First-principles data

crystal; symmetry; case; functional; result; expt.
monoclinic Co3SeS5; P21; -; r²SCAN; "theoretical density 5.27 g/cm³; ΔE vs. competing phases 17 meV atom⁻¹; E_coh 3.92 eV per atom; N(EF) 0.28 per eV per atom"; -
hexagonal Al3SbAs2; P63mc; -; r2SCAN+rVV10; "theoretical density 3.94 g/cm³; E_coh 3.80 eV per atom"; -
tetragonal GdHO; P4/nmm; -; r²SCAN; "theoretical density 7.00 g/cm³; ΔE vs. competing phases 39 meV atom⁻¹; E_coh 5.44 eV per atom"; -
Lu4Te5; P63/mmc; -; r²SCAN; "theoretical density 7.92 g/cm³; ΔE vs. competing phases 83 meV atom⁻¹; E_coh 4.57 eV per atom; N(EF) 0.31 per eV per atom"; -
monoclinic nickel palladium silicide NiPd3Si4; C2/m; -; r²SCAN; "theoretical density 7.06 g/cm³; ΔE vs. competing phases 158 meV atom⁻¹; E_coh 4.81 eV per atom; N(EF) 0.26 per eV per atom"; -
Pa3SbN4; R-3m; -; r²SCAN; "theoretical density 10.53 g/cm³; ΔE vs. competing phases 85 meV atom⁻¹; E_coh 6.89 eV per atom; N(EF) 0.18 per eV per atom"; -
rhombohedral LaBi26MnSe18S3; R3; -; r2SCAN+rVV10; "theoretical density 7.97 g/cm³; ΔE vs. competing phases 37 meV atom⁻¹; E_coh 3.10 eV per atom; N(EF) 0.15 per eV per atom"; -
triclinic cesium potassium tin chloride CsK3Sn2Cl8; P1; -; r2SCAN+rVV10; "theoretical density 3.05 g/cm³; ΔE vs. competing phases 16 meV atom⁻¹; E_coh 3.35 eV per atom"; -
Te2Se; P-3m1; -; rev-vdW-DF2; "theoretical density 6.43 g/cm³; ΔE vs. competing phases 42 meV atom⁻¹; N(EF) 0.32 per eV per atom"; -
cubic aluminum vanadium oxide AlVO4; I-43d; -; r²SCAN; "theoretical density 2.18 g/cm³; ΔE vs. competing phases 42 meV atom⁻¹; E_coh 6.09 eV per atom"; -
orthorhombic Zn8B12O25; Amm2; -; r2SCAN+rVV10; "theoretical density 4.33 g/cm³; ΔE vs. competing phases 16 meV atom⁻¹; E_coh 5.86 eV per atom"; -
anatase TiO2; I41/amd; -; r²SCAN; "theoretical density 3.88 g/cm³; ΔE vs. competing phases -151 meV atom⁻¹; E_coh 6.78 eV per atom"; density 3.9 g/cm³ (anatase, theoretical density), cohesive energy 6.5625 eV per atom (anatase, 0 K)
triclinic CaGe38TcTe8Se32; P1; -; r²SCAN; "theoretical density 5.23 g/cm³; ΔE vs. competing phases 105 meV atom⁻¹; E_coh 3.35 eV per atom; N(EF) 0.00 per eV per atom"; -
rhombohedral ordered Ge0.125Si0.875; R3m; -; r²SCAN; "theoretical density 2.73 g/cm³; E_coh 4.56 eV per atom"; -
orthorhombic barium silver indium hydride Ba4Ag4In16H; Pmm2; ISPIN = 1; r²SCAN; "theoretical density 7.10 g/cm³; E_coh 2.75 eV per atom; N(EF) 0.392 per eV per atom"; -
triclinic Rb2Fe2SnSi5O16; P1; -; r2SCAN+U; theoretical density 3.25 g/cm³; -